Simulation summary

At the AFQMC level, SrSiN$_{2}$ [I-42d] shows an E$_{coh}$ per atom of 5.349 eV atom⁻¹.
At the AFQMC level, CuAu-ordered CuAlS$_{2}$ shows an E$_{coh}$ per atom of 4.316 eV atom⁻¹.
According to AFQMC, Li$_{2}$AgPS$_{4}$ [I-42m] has an E$_{coh}$ per atom of 3.546 eV atom⁻¹.
At the AFQMC level, MgB$_{2}$GeO$_{6}$ [R-3] shows an E$_{coh}$ per atom of 5.957 eV atom⁻¹.
At the AFQMC level, BTe [R-3m] shows an E$_{coh}$ per atom of 4.096 eV atom⁻¹.
According to AFQMC, MgCd2S3 [P-3m1] has an E$_{coh}$ per atom of 3.200 eV atom⁻¹.
In the lab, KBr (Fm-3m) shows a cohesive energy of 142 kcal/mol (six-coordinate structure). At the AFQMC level, KBr [Cmcm] shows an E$_{coh}$ per atom of 3.038 eV atom⁻¹.
At the AFQMC level, ordered Rb$_{0.8}$K$_{0.2}$H [R-3m] shows an E$_{coh}$ per atom of 1.805 eV atom⁻¹.
In experiments on SiC (F-43m), the cohesive energy is 6.34 eV per atom (β (cubic)). At the AFQMC level, beta-SiC shows an E$_{coh}$ per atom of 6.468 eV atom⁻¹.
When Ga2O3 (C2/m) is measured, the cohesive energy is 4.94 eV per atom (heats of formation). According to AFQMC, Ga$_{2}$O$_{3}$ [R3m] has an E$_{coh}$ per atom of 4.888 eV atom⁻¹.
At the AFQMC level, SrLiBi [P-6m2] shows an E$_{coh}$ per atom of 2.844 eV atom⁻¹.
At the AFQMC level, B$_{2}$CSe [I-42d] shows an E$_{coh}$ per atom of 5.532 eV atom⁻¹.
According to AFQMC, CaC2-III [C2/m] has an E$_{coh}$ per atom of 5.781 eV atom⁻¹.
According to AFQMC, SbP$_{3}$ [R3] has an E$_{coh}$ per atom of 3.162 eV atom⁻¹.
At the AFQMC level, KBC [P63/mmc] shows an E$_{coh}$ per atom of 4.592 eV atom⁻¹.
At the AFQMC level, GeSi$_{2}$ [C2/m] shows an E$_{coh}$ per atom of 4.519 eV atom⁻¹.
According to AFQMC, BaSrBiSbO$_{6}$ [Cm] has an E$_{coh}$ per atom of 4.781 eV atom⁻¹.
At the AFQMC level, MgBi$_{2}$O$_{4}$ [C2/m] shows an E$_{coh}$ per atom of 4.269 eV atom⁻¹.
According to AFQMC, RbAsH [P-1] has an E$_{coh}$ per atom of 2.389 eV atom⁻¹.
According to AFQMC, Ca$_{2}$LiO$_{2}$Br [R-3m] has an E$_{coh}$ per atom of 4.616 eV atom⁻¹.
According to AFQMC, K$_{2}$InH$_{5}$ [P4/mmm] has an E$_{coh}$ per atom of 2.086 eV atom⁻¹.
At the AFQMC level, IBr [Cmcm] shows an E$_{coh}$ per atom of 1.422 eV atom⁻¹.
According to AFQMC, BaSrAsBr [R3m] has an E$_{coh}$ per atom of 3.786 eV atom⁻¹.
According to AFQMC, LiAuH$_{2}$ [R-3m] has an E$_{coh}$ per atom of 2.731 eV atom⁻¹.
According to AFQMC, AlB$_{2}$P$_{3}$ [P3m1] has an E$_{coh}$ per atom of 4.681 eV atom⁻¹.
According to AFQMC, CsGaNH [P3m1] has an E$_{coh}$ per atom of 2.900 eV atom⁻¹.
According to AFQMC, BaO$_{2}$ [Cmcm] has an E$_{coh}$ per atom of 4.469 eV atom⁻¹.
At the AFQMC level, CaPbF6 [R-3] shows an E$_{coh}$ per atom of 4.187 eV atom⁻¹.
According to AFQMC, ordered In$_{0.4}$Al$_{0.6}$As [Imm2] has an E$_{coh}$ per atom of 3.579 eV atom⁻¹.
According to AFQMC, IBrCl$_{2}$ [Cm] has an E$_{coh}$ per atom of 1.387 eV atom⁻¹.
At the AFQMC level, CaAg$_{2}$S$_{2}$ [P-3m1] shows an E$_{coh}$ per atom of 3.694 eV atom⁻¹.
According to AFQMC, Li3ClI2 [Imm2] has an E$_{coh}$ per atom of 3.154 eV atom⁻¹.